Simulation summary

We ran r2SCAN meta-GGA on Zn12InAl6 (space group R-3m) and found that its EFG Vzz (In) is -25.6 ×10²¹ V/m², its In-site field-gradient asymmetry parameter is 0.00, its absolute value of the nuclear quadrupole coupling constant of indium is 478 MHz, its max. NQR freq. (In) is 79.6 MHz, its EFG Vzz (Al) is -0.65 ×10²¹ V/m² and its Al-site field-gradient asymmetry parameter is 0.90.
When rhombohedral Pb3CaBr8 (space group R-3m) is calculated with r²SCAN+rVV10, the EFG Vzz (Ca) is 1.28 ×10²¹ V/m², the Ca-site field-gradient asymmetry parameter is 0.00, the absolute value of the nuclear quadrupole coupling constant of calcium is 1.26 MHz and the max. NQR freq. (Ca) is 0.271 MHz.